{"compound": "cleavage of the Mo–O bond by aqueous F⁻ in the MoO₂(OH)-OMoO₂OH cluster model of MoO₃", "system": "pathway with the entering group first bound to the metal, at 1 M etchant with 4 more explicit waters", "method": "LC-ωPBE-D3(BJ)/SMD//B3LYP-D4", "remark": "this method missed its lab check; the metal has fewer neighbors than in many solids, so may react far more easily than its film; the metal may hold too few waters; ωB97M-V's barriers on metals are below measured ones; forms with a further bridge, which can be much lower, were left out", "effective activation Gibbs energy at 25 °C (maximum rise above the lowest preceding minimum, reactants included) [kJ/mol]": 40.0, "log10 k (Eyring, per bond, k in s⁻¹, 25 °C, 1 M etchant)": 5.8}
{"compound": "AlN(101̄0) slab with a single H adsorbed on every top-layer N and a single OH on every top-layer Al", "system": "band of the symmetric C-H stretch of CH3 bonded to Si (3 modes per cell) at the reacting site after the step O-H* + SiMe3(NMe2) → O-SiMe3* + HNMe2, 0.9 nm² surface cell", "method": "GGA-PBEsol", "remark": "the product may have lower forms", "intensity-weighted mean harmonic frequency [cm⁻¹]": 2941}
{"compound": "SiH₄(ads) on Ir(211) at a preadsorbed hfac coverage of 1.6 nm⁻²", "system": "1.82 nm² cell, hfac: hexafluoroacetylacetonate", "method": "r²SCAN+rVV10//rev-vdW-DF2", "remark": "the same calculation in rev-vdW-DF2 missed its lab check on clean surfaces; it may split as it lands", "adsorption energy, with more negative values meaning stronger binding [eV]": -0.26}
{"compound": "Si(CH₃)F₂-OSiH₃ + H2O reaction (aqueous, H₃PO₄-assisted, Si-O cleavage, low-k OSG cluster model)", "system": "plus 3 explicit H2O, etchant conc. 1 M, proceeding associatively", "method": "LC-ωPBE-D3(BJ)/SMD//B3LYP-D4", "remark": "this method missed its lab check", "effective activation Gibbs energy at 25 °C (maximum rise above the lowest preceding minimum, reactants included) [kJ/mol]": 58.4, "log10 k (Eyring, per bond, k in s⁻¹, 25 °C, 1 M etchant)": 2.6}
{"compound": "bixbyite In₂O₃", "space_group": "Ia3̄, no. 206", "system": "Si-O pair (Si_In–Oᵢ), q = +2, point group C1", "method": "PBEsol at r²SCAN's lattice", "O–O bond length at the defect [Å]": 1.376, "mean separation of the defect's silicon atom from 3 neighbouring oxygen atoms [Å]": 1.775}
{"compound": "the reaction SiH2Cl2* → SiH2Cl* + Cl* on Si-terminated TaSi2(10-12) precovered with 7.9 CH3 per nm²", "system": "1.53 nm² cell", "method": "RPBE//rev-vdW-DF2", "remark": "the surface itself rearranges; the layer has a lower arrangement that the search missed; the layer rearranges into a higher form than its reference, and a lower one may exist; the barrier may be far too high, as the top wasn't joined to the reactant; no saddle, as the path falls straight to the products; further bonds break past the saddle", "highest energy on the proposed pathway, referenced to products adsorbed on separate slabs [eV]": 3.00}
{"compound": "gallium zinc oxide (amorphous, 1 Ga per 1 Zn)", "system": "metal with the most spin at an O vacancy (charge +1)", "method": "LAK on r²SCAN geometries", "remark": "not checked against measurements; a learned potential made the glass; the isotropic part lacks core polarization; such forms are almost never the stable ones; some sites may ionize in a larger cell; some sites aren't minima in HSE06", "⟨A_iso(⁶⁹Ga)⟩ over 28 sites where that is Ga [MHz]": 2094, "minimum Fermi contact coupling A_iso of ⁶⁹Ga over the 28 sites where that is Ga [MHz]": 794, "most positive signed A_iso of ⁶⁹Ga among 28 sites where that is Ga [MHz]": 4385, "spread (1σ) of the ⁶⁹Ga Fermi contact coupling constant over 28 sites where that is Ga [MHz]": 923}
{"compound": "amorphous In-Ga oxide (In:Ga = 2:1)", "system": "In atom (bonded to 6 O; 3.70 Å from the defect) at an O vacancy (charge +2; the missing O was bonded to 2 In and 1 Ga; nearest metals Ga at 2.6 Å, In at 2.6 Å, In at 2.8 Å, In at 3.2 Å and In at 3.4 Å)", "method": "r²SCAN", "remark": "not checked against measurements; a learned potential made the glass; includes a lasting rearrangement of the glass; without the cell's charged background, about 0.2 eV higher per unit of positive charge; with the core hole its sign may differ", "initial-state In 1s binding energy relative to the average for indium in the defect-free film [eV]": -0.06, "In 1s binding energy shift in the initial-state approximation, relative to the same atom without the defect [eV]": 0.09}
{"compound": "cubic diamond (C)", "system": "Si-vacancy complex (Si_C–Va_C), charge +1, spin 1/2, about C2h symmetry, nucleus: C with 4 C at 1.52 to 1.55 Å, 1.52 Å from the atom with the most spin, mean of 4 alike", "method": "DD-PBE0 on HSE06 geometries", "A_iso(¹³C) [MHz]": -4.31, "axial component b of the carbon-13 hyperfine tensor (A∥ = a + 2b) [MHz]": 2.11, "spin density integrated over the atom's Voronoi cell [electrons]": 0.009}
{"compound": "La₂O₃ (amorphous)", "system": "reaction La-O + H2 → La-H + H-O of one molecule with one La-O bond, at one 2.39 Å bond picked for a low transition state and for a low product, with the attacked La bonded to 6 O, and the leaving O to 3 La at angles of 105° and 106° to the bond, with the molecule beside it, before it reacts", "method": "r²SCAN+rVV10", "remark": "a learned potential made the glass", "Bader effective charge of the La being attacked [e]": 2.09, "Bader charge on the leaving O atom [e]": -1.35, "Bader charge on the attacking H atom of the molecule [e]": -0.14, "transferred-H Bader charge [e]": 0.09}
{"compound": "bare anatase TiO2(001)", "system": "etch step CF4(g) → CF3 (on 1 O and 1 Ti) + F (on 1 Ti), with the surface's Ti-O parted (CF4 breaking its C-F bond), 1.28 nm² cell", "method": "r²SCAN+rVV10", "remark": "not checked against measurements; a higher saddle may lie on the way; the saddle covers only a later part of the step; the surface is metastable, as it has a lower form", "intrinsic barrier from the adsorbed state [eV]": 1.66, "ΔETS (relative to the separated reactants) [eV]": 1.38, "effective activation energy Ea,eff (largest uphill climb from any state to a later one) [eV]": 1.66}
{"compound": "Si3N4 on Si(001)", "system": "Si atom (bonded to 3 N at 1.72 to 1.86 Å and 1 Si at 2.46 Å; 3.5 Å from the defect's centre; 0.3 Å into the amorphous Si3N4 from the interface) at interstitial H (charge +1; 0.4 Å into the Si from the interface) in a stack", "method": "r²SCAN ΔSCF on HSE06 geometries", "remark": "atoms' shifts narrowly missed their lab check; one small model of the interface; the frozen core made Si's shifts 12% too large in test molecules; includes this model's interface dipole", "Si 2p binding energy shift with respect to the average in the interior of defect-free silicon [eV]": 2.26}
{"compound": "cubic GaSb", "space_group": "F4̄3m, no. 216", "system": "Fe_Ga at the Ga core of the 90° Shockley partial dislocation, Burgers vector 1/6⟨112⟩, line along ⟨110⟩, glide plane (111), core structure: glide set, with the double-period reconstruction, one defect per 17.3 Å of line", "method": "r²SCAN", "d_min(Fe–X) in bulk, X = any neighboring atom, charge state -1 [Å]": 2.61, "Lowdin charge of Fe, bulk defect in charge state -1 [e]": 0.85, "Hirshfeld magnetic moment of Fe in the bulk in charge state -1 [μ_B]": 3.32}
{"compound": "amorphous In-Ga-Zn oxide (In:Ga:Zn = 4:1:1)", "system": "O atom (bonded to 2 In and 1 Ga; 3.31 Å from the defect) at an O vacancy with one H 3.7 Å away (charge -1; as H on metal; the missing O was bonded to 4 In; the metals nearest to the vacant site are Ga at 1.7 Å, In at 1.7 Å, In at 1.8 Å, In at 3.2 Å and Zn at 3.6 Å)", "method": "r²SCAN", "remark": "such values missed their lab check; a learned potential made the glass; it may ionize in a larger cell; metals trap two of the electrons, and in HSE06 such forms are almost never as stable as charge +1", "NQCC C_Q for ¹⁷O [MHz]": 4.19, "EFG asymmetry parameter η": 0.23}
{"compound": "monoclinic ZrO₂", "system": "Pb substituting for Zr (Pb_Zr), net magnetization 1 μB (q = -1), 0 μB (q = -2)", "method": "DD-r²SCAN", "remark": "one charge is never the lowest (negative U); the host also self-traps holes; such values missed their lab check", "vertical emission energy for radiative hole capture at charge state -2 [eV]": 2.25, "Franck-Condon photoionization energy for hole release from charge -1 [eV]": 4.34}
{"compound": "pristine β-Ga₂O₃(010)", "system": "F atom (in C4F5; bonded to C; F-C 1.30 Å) of reacted hexafluorobutadiene (split into F (on Ga) and C4F5 (on Ga and O)), 0.73 nm⁻² coverage", "method": "r²SCAN ΔSCF on r²SCAN+rVV10 geometries", "remark": "not checked against measurements; the surface is metastable, as it has a lower form; other products may be lower", "gas-phase-referenced F 1s CLS (C₄F₆, F bonded to C, F–C 1.31 Å) [eV]": -1.47, "initial-state part of the F 1s shift (relative to F bonded to C in gaseous C4F6, F-C 1.31 Å) [eV]": 0.05, "final-state (screening) part of the F 1s shift (relative to F bonded to C in gaseous C4F6, F-C 1.31 Å) [eV]": -1.52}